DFT results

| Compound | Space group | System | Theory | Remark | Result |
|---|---|---|---|---|---|
| Ba₃SrTe₄ | No. 65 | - | r2SCAN+rVV10 | - | square root of the a-axis mean-square displacement of Te at 298 K 0.111 Å; rms vibrational amplitude of Te in the b direction at 298 K 0.114 Å; square root of the c-axis mean-square displacement (MSD) of Te at 298 K 0.111 Å |
| MgBeSe₂ | No. 8 | - | DFT-r2SCAN | - | mass-specific isochoric heat capacity at 298 K 0.453 kJ/(kg K) |
| PtS | No. 84 | - | DFT-r2SCAN | - | average on-site force constant of Pt 237 N/m; average on-site force constant of S 253 N/m |
| La₆CrO₁₂ | No. 148 | CB electrons | HSE06+SOC | The electrons are so heavy that they may hop rather than move in bands, which the calculation assumes | thermopower at 900 K for a doping level of 1e+18 cm⁻³ -828 μV/K; thermopower at 900 K for a doping level of 1e+19 cm⁻³ -630 μV/K; thermopower at 900 K for a doping level of 1e+20 cm⁻³ -431 μV/K; thermopower at 900 K for a doping level of 1e+21 cm⁻³ -230 μV/K |
| As2S3O12 | P21/c | - | r2SCAN and r2SCAN+rVV10 | - | electronic contribution to the dielectric constant 2.85; ε_ion 4.71; refraction index 1.69; refractive index anisotropy (Δn) 0.108; optical reflectivity at photon energies below E_g 0.065; α_el 21.1 Å³ per formula unit |
| WCo₇ | No. 187 | - | DFT-r2SCAN | - | dν/dP of the highest-wavenumber mode 2.6 cm-1/GPa; γ_i of the highest-frequency mode 2.14; minimum mode Grüneisen parameter for frequencies at or above 50 cm-1 2.0; incompressibility 232 GPa |
| NaDyNiWO₆ | No. 4 | at 300 K | r2SCAN+U | - | phonon frequency below which 50% of the heat is carried 49 1/cm; phonon frequency below which 90% of the heat is carried 127 1/cm |
| Pd₃Bi₂Se₂ | No. 12 | - | HSE06+SOC | - | intrinsic σ/τ at 300 K 200 ×10¹⁸ per Ω m s; intrinsic σ/τ at 600 K 190 ×10¹⁸ per Ω m s; intrinsic σ/τ at 900 K 190 ×10¹⁸ per Ω m s |